Q: What does LDA give for a free-standing 2D crystal of 3R-NbS2 (space group R3m) (5 layers)?
A: The WF is 6.38 eV.

Task: estimate the PBEsol result for the (100) facet of Ni2CaGe2 (space group I4/mmm) (8.1 Å film).
Answer: WF 4.16 eV